First-principles data

When the (100) facet of BaLa2O2 (barium lanthanum oxide) (space group I4/mmm, No. 139) (d_slab = 8.3 Å) is calculated with DFT (r2SCAN), the mean distance to the nearest neighbour is 2.617 Å, the distance between the film's outermost nuclei is 7.294 Å and the shortest distance between two atoms is 2.281 Å.

When the (11-20) facet of Al2 As1 B3 P4 (space group R3m, No. 160) (d_slab = 3.5 Å) is calculated with DFT (r2SCAN), the mean distance to the nearest neighbour is 2.007 Å, the distance between the film's outermost nuclei is 2.600 Å and the shortest distance between two atoms is 1.844 Å.

We ran DFT (r2SCAN) on the (001) facet of YSc2Te4 (yttrium scandium telluride) (space group C2/m, No. 12) (d_slab = 12.8 Å) and found that its mean distance to the nearest neighbour is 2.829 Å, its distance between the film's outermost nuclei is 12.43 Å and its shortest distance between two atoms is 2.654 Å.

We ran DFT (r2SCAN) on the (100) surface of ZrPt2Si2 (space group P4/nmm) (5.8 Å film) and found that its mean distance to the nearest neighbour is 2.490 Å, its distance between the film's outermost nuclei is 4.325 Å and its shortest distance between two atoms is 2.357 Å.

When the (001) surface of HfPd8Al2 (space group Immm) (18.2 Å film) is calculated with DFT (r2SCAN), the mean distance to the nearest neighbour is 2.581 Å, the distance between the film's outermost nuclei is 16.31 Å and the shortest distance between two atoms is 2.486 Å.

We ran r²SCAN+D3(BJ) on a sheet of Pd2 Pt1 Se3 Te3 (space group R3, No. 146) (4-layer stack) and found that its mean distance to the nearest neighbour is 2.595 Å, its height between the outermost atoms is 17.84 Å and its mean spacing of the layers is 5.050 Å.

When the (010) facet of Rb2AgTaS4 (rubidium silver tantalum sulfide) (space group Fddd, No. 70) (d_slab = 10.1 Å) is calculated with hybrid DFT (HSE06), the mean distance to the nearest neighbour is 2.564 Å, the distance between the film's outermost nuclei is 9.325 Å and the shortest distance between two atoms is 2.270 Å.

When the (100) facet of ordered Hf0.2Ti0.8C (space group I4/m, No. 87) (d_slab = 10.3 Å) is calculated with DFT (r2SCAN), the mean distance to the nearest neighbour is 2.089 Å, the distance between the film's outermost nuclei is 9.585 Å and the shortest distance between two atoms is 1.939 Å.

When the (10-10) facet of Mg3Ir2PdIn3 intermetallic (space group P-62m, No. 189) (d_slab = 13.3 Å) is calculated with DFT (r2SCAN), the mean distance to the nearest neighbour is 2.707 Å, the distance between the film's outermost nuclei is 11.69 Å and the shortest distance between two atoms is 2.636 Å.

We ran DFT (r2SCAN) on the (111) surface of Hf2Rh6C (space group Fm-3m) (18.3 Å film) and found that its mean distance to the nearest neighbour is 2.189 Å, its distance between the film's outermost nuclei is 16.00 Å and its shortest distance between two atoms is 1.979 Å.

When the (110) facet of La2Ni2O5 (lanthanum nickel oxide) (space group P4_2/m, No. 84) (d_slab = 9.3 Å) is calculated with hybrid DFT (HSE06), the mean distance to the nearest neighbour is 2.029 Å, the distance between the film's outermost nuclei is 7.799 Å and the shortest distance between two atoms is 1.863 Å.

When the (100) facet of Zr2Zn3 intermetallic (space group Fdd2, No. 43) (d_slab = 4.6 Å) is calculated with DFT (r2SCAN), the mean distance to the nearest neighbour is 2.720 Å, the distance between the film's outermost nuclei is 3.254 Å and the shortest distance between two atoms is 2.682 Å.